Calculated properties

Task: estimate the r2SCAN+rVV10 result for the (001) surface of CsRh2B2 [No. 139].
Answer: vacuum work function 1.51 eV

Q: What does DFT-r2SCAN give for anti-ThCr2Si2-type La2BiO2?
A: The formation energy per atom is -2.93 eV atom⁻¹.

Q: What does DFT-r2SCAN give for Mg2PtO4 [No. 65]?
A: The total magnetic moment per atom is 0.00 μB per atom.

Q: What does r2SCAN+rVV10 give for the (010) surface of PICl4 [Pbcm]?
A: The ionization potential (semilocal DFT) is 5.56 eV and the electron affinity χ from a semilocal functional is 3.24 eV.

Q: What does DFT-r2SCAN give for HfZnPN [R-3m]?
A: The theoretical energy band gap is 0.40 eV.

Q: What does DFT-r2SCAN give for Rh4Al3Ge [Im-3m]?
A: The theoretical energy band gap is 0.00 eV.

Q: What does DFT-r2SCAN give for IrBe [No. 221]?
A: The theoretical energy band gap is 0.00 eV.

Task: estimate the r2SCAN+rVV10 result for YGaSe2 [No. 166].
Answer: density 5.05 g/cm3, energy above the lowest-energy combination of other phases 130 meV per atom and cohesive energy (E_coh) 4.60 eV atom⁻¹

Task: estimate the r2SCAN+rVV10 result for thallium(III) oxychloride (TlOCl) [No. 166].
Answer: formation energy per atom -0.89 eV atom⁻¹

Q: What does VASP (PBEsol with hybrid band edges) give for a crystal of WSe2 grown at anion share 0.6 and a temperature of 900 °C, with niobium doping of 10^19.9 per cm³?
A: The log₁₀(p/cm⁻³) is 19.13, the log₁₀ of the solubility C_sol in cm⁻³ is 20.69 and the thermodynamic supersaturation is -0.491 eV.

Q: What does DFT-r2SCAN give for LiSr2IO6 [No. 12]?
A: The ionisation energy of a hydrogen-like donor is 80.62 meV, the effective Bohr radius of a hydrogenic donor is 6.3 Å and the static dielectric constant for point-charge screening is 14.9.

Q: What does r2SCAN+rVV10 give for KMgSb [No. 129]?
A: The total magnetic moment per atom is 0.00 μB per atom.

Task: estimate the VASP (PBEsol, Makov-Payne) result for lone Si in polar HfO2 at Δμ(O) = −3 eV.
Answer: first-electron relaxation energy 1.60 eV, optical trap depth E_opt for the first electron 2.01 eV, effective U -0.104 eV and E_B 0.000 eV

Task: estimate the VASP (PBEsol with hybrid band edges) result for beryllium-doped BP with a dopant concentration of 10^16.3 cm⁻³, annealed at 1100 °C after growth at 1100 °C, an anion share of 1 and a hydrogen partial pressure of 10^−3 bar.
Answer: log₁₀(p/cm⁻³) 16.24, log10(compensating charge concentration [cm^-3]) 15.2 and thermodynamic supersaturation -0.697 eV

Task: estimate the DFT-HSE06 result for Th2N3H [No. 156].
Answer: theoretical energy band gap 2.53 eV

Task: estimate the DFT-r2SCAN result for BaFe2Al9 [No. 191].
Answer: density 3.76 g/cm3, energy above the lowest-energy combination of other phases -14 meV per atom, cohesive energy (E_coh) 3.91 eV atom⁻¹ and density of states at the Fermi level 0.46 per eV per atom
As measured, it has a density of 3.64 g/cm³ (single crystal, measured density).